At the r2SCANh level, half-Heusler ZrCoBi shows a calculated band gap Eg of 1.6 eV. According to r2SCAN+U, Ca8La8Mn7Fe8ZrO48 in P1 has a net spin moment of 0.8 μB per atom. At the the study of a defect (r2SCAN+rVV10, against HSE06's band edges) level, the point defect F_i in ZB InAs shows a ΔEf of the defect at midgap under optimal growth conditions for its formation of 0.98 eV and an interstitial formation energy at mid-gap (elemental reference) of -2.56 eV. At the HSE06 level, Bi8 Se7 in P-3m1 shows a calculated band gap Eg of 0.0 eV. At the the study of a defect (r2SCAN+rVV10, against HSE06's band edges) level, the point defect C_i in ordered ZnSnSb0.5P1.5 in C2 shows a ΔEf of the defect at midgap under optimal growth conditions for its formation of 4.04 eV and an interstitial formation energy at mid-gap (elemental reference) of 4.04 eV. At the r2SCAN+U level, the cubic double perovskite Sr2CrTaO6 (110) surface shows a surface formation energy of 1.6 J m-2. According to r2SCAN+rVV10, Ag1 Nb2 Te4 in Pm has a bulk elastic modulus of 56 GPa. At the the study of doping limits (r2SCAN, against HSE06's band edges) level, Hg1 Rb2 Sn1 Te4 in I-42m shows an n-type doping limit below the CBM of -0.18 eV. According to r2SCAN, Fe15 Ni1 P64 in C2 has a volume of 14 Å³/atom. At the r2SCAN+rVV10 level, AgSbTe in C2/m shows a volume of 31 Å³/atom. At the r2SCAN level, Er1 Pd1 Tl1 in P-62m shows a density ρ of 12.31 g/cc, an E_hull (compound itself excluded from the hull) of -3 meV atom⁻¹ and an electronic density of states at the Fermi level N(EF) of 0.72 per eV per atom. According to HSE06, Be2 Mg1 N2 in P-3m1 has an enthalpy of formation of -1.1 eV per atom. According to r2SCAN, O5 Ti3 in C2/m has a largest atomic magnetic moment of 0.23 μB, a saturation magnetic polarisation Js of 0.00 T, a Fermi-level spin polarization magnitude of 0.00 % and an energy by which FM order is favored over the best competing order of -4.3 meV per magnetic atom. At the r2SCAN level, Al1 Ir2 Nb1 in I4/mmm shows a bulk elastic modulus of 263 GPa. According to r2SCAN, As8 Cu3 Zr4 in P-4m2 has a density ρ of 7.22 g/cc, an E_hull (compound itself excluded from the hull) of 32 meV atom⁻¹, a cohesion energy of 4.56 eV per atom and an electronic density of states at the Fermi level N(EF) of 0.32 per eV per atom. According to r2SCAN, cubic VFeSb has a calculated band gap Eg of 0.0 eV. At the r2SCAN level, the Ag1 Cr1 Se2 (11-20) surface in R3m shows a surface formation energy of 0.6 J m-2. At the r2SCAN level, ordered Zr0.25Ti0.75N in Pm-3m shows a shear modulus μ of 183 GPa and a tensile modulus of 452 GPa. At the r2SCAN level, As2 P1 Pd8 in C2/m shows an enthalpy of formation of -0.4 eV per atom. At the r2SCAN level, Cd2 O5 Se1 in C2/c shows a volume of 12 Å³/atom. At the r2SCAN level, Ca1 Pt4 Si2 in P42/mnm shows a volume of 16 Å³/atom. At the r2SCAN level, Si3 Th1 Ti1 in P63/mmc shows a net spin moment of 0.0 μB per atom. At the r2SCAN+rVV10 level, interstitial B in Hg3CdTe4 in P-43m shows a change in cell volume induced by one extra boron atom of 12.4 Å3 and a difference in total cell magnetic moment (with minus without one interstitial B atom) of 0.00 μB. At the r2SCAN level, the (0001) surface of Ag7In6 in R-3m shows a surface formation energy of 0.6 J m-2. At the derived from the filling of voids (a learned potential's choice of filling) level, K3 O12 U4 in Im-3m shows a specific capacity Q at full Li insertion of 21 mAh/g. At the r2SCAN level, the Be1 Te4 Zn3 (211) surface in P-43m shows a surface formation energy of 0.5 J m-2. According to r2SCAN, Bi16 Gd15 O48 Sc1 in R3 has a calculated band gap Eg of 3.1 eV. According to r2SCAN, Bi1 Ge5 La8 in I-4 has a density ρ of 6.56 g/cc, an E_hull (compound itself excluded from the hull) of 11 meV atom⁻¹, a cohesion energy of 4.79 eV per atom and an electronic density of states at the Fermi level N(EF) of 0.62 per eV per atom. At the r2SCAN+rVV10 level, the In31 Se16 Sn16 V1 (001) surface in P2 shows a surface formation energy of 0.7 J m-2. According to r2SCAN+rVV10, Hf1 N2 Ti2 in Immm has a density ρ of 8.22 g/cc, an E_hull (compound itself excluded from the hull) of -14 meV atom⁻¹, a cohesion energy of 6.96 eV per atom and an electronic density of states at the Fermi level N(EF) of 0.40 per eV per atom. According to r2SCAN, Fe2Ni5 in C2/c has a shear modulus μ of 79 GPa and a tensile modulus of 209 GPa. At the r2SCAN level, O6 Sb2 W1 in P-1 shows a net spin moment of 0.0 μB per atom.